crystal, space group, case, functional, result
K2SrPbI6, Fm-3m, -, HSE06, computed band-gap energy 3.92 eV
Ca1 Hg2 Mg1 S7 Zn3, "Cm, #8", -, HSE06, computed band-gap energy 2.39 eV
Hg2Zn3S5, R3m, -2% uniaxial strain along [1-100], HSE06, "computed smallest valence-to-conduction band gap at the same k-point 1.561 eV; strain energy 1.913 meV/atom; σ (uniaxial, tension positive) -1.321 GPa"
Bi3 Ga4 Sb1, "P-43m, #215", -, r²SCAN, electronic DOS in a window of about ±0.2 eV centered on the Fermi energy 0.040 states/eV per atom